Crystal, Case, Functional, Remark, "Computed minority-channel Si p gap-level centroid, E − E_VBM [eV]", "Computed lower band edge of the minority-spin Si p defect band within the gap, above EV [eV]", Computed maximum energy of the minority-spin Si p-derived gap states above the VBM [eV], Percent occupancy of the minority-spin Si p level in the forbidden gap [%], Percentage of the minority-spin Si p in-gap level residing on the Si atom [%]
AlP (F-43m) at a substitutional Si doping level of 7.6×10²⁰ cm⁻³ (P-site dopant fraction x = 3.12%), "periodic impurity array (q = 0), undoped r2SCAN latt. params., site sym. -43m, w/o SOC", LAK on r2SCAN geometries, "not checked against measurements; another form is close in energy, and other methods may prefer it; its carriers are neither clearly free nor bound; the valence band edge is ill-defined", 0.10, -0.01, 0.22, 98, 26